Calculated properties

low-density amorphous InGaZnO4 (4.75 g/cm³), O atom (bonded to 2 In and 2 Zn; 3.93 Å from the defect) at interstitial H (charge +1; as a hydroxyl; nearest metals Zn at 2.4 Å, In at 2.5 Å, Zn at 2.8 Å, Zn at 2.9 Å and Ga at 3.2 Å)
functional: LAK on r²SCAN geometries
remark: such values missed their lab check; a learned potential made the glass; includes a lasting rearrangement of the glass
quadrupole coupling C_Q of ¹⁷O: -2.29 MHz